| compound | case | functional | remark | Franck–Condon relaxation energy in charge state 0 after a vertical transition from charge state -1 [eV] |
|---|---|---|---|---|
| α-aluminum oxide | F-for-O substitution (F_O), overall spin moment 1 μB when the defect charge is 0, 0 μB when it is -1 | HSE06 | one charge is never the lowest (negative U); it has rearranged away from the named sites; such values missed their lab check | 2.67 |